compound & space group & system & functional & remark & Y 3d binding energy shift with respect to the corresponding site in the pristine bulk [eV] & Y 3d core-level binding energy shift relative to the average over Y sites in the perfect crystal [eV] \\
\hline
cubic Y2O3 & Ia-3 & Ge on Y's site next to a vacancy of O, charge -3, on the Y site with 6 O at 2.25 to 2.33 Å, atom: Y with 5 O at 2.26 to 2.33 Å and 1 Ge at 2.81 Å, 2.4 Å from the defect & HSE06 ΔSCF on r2SCAN geometries & such values missed their lab check, which had only other elements & -1.50 & -1.42 \\